Compound  Symmetry  Method  Volume [Å³ per atom]
monoclinic Bi2O(PO4)  C2/c, No. 15  r2SCAN meta-GGA  17